formula, space group, method, plasma frequency [eV], rms Fermi velocity [×10⁵ m/s], resistivity times mean free path [×10⁻¹⁶ Ω m²], lowest plasma frequency [eV], highest plasma frequency [eV], resistivity times mean free path along best axis [×10⁻¹⁶ Ω m²]
W2Rh9Zn, P4/mmm, DFT (r2SCAN), 4.80, 4.29, 9.77, 3.79, 5.23, 8.19